Simulation summary

Compound & Symmetry & System & Functional & Result \\
\hline
CdInAlO$_{4}$ & R3m, rhombohedral & Sn dopant on an Al site (SnAl), substitution level 1/4 & PBEsol & lattice parameter a 3.366 Å; length of lattice vector c 27.32 Å; avg. dopant–NN distance (5 neighbors) 2.040 Å; lattice volume change on a per-atom basis 3.986 % \\
TaNbVN$_{3}$ & Amm2, orthorhombic & C dopant on a N site ($\mathrm{C_{N}}$) (next to 2 Ta and 4 V), dopant: C, 6.67% & r2SCAN & lattice parameter a 2.813 Å; unit-cell parameter b 2.899 Å; length of lattice vector c 14.96 Å; avg. dopant–NN distance (6 neighbors) 2.162 Å; lattice volume change on a per-atom basis 0.297 % \\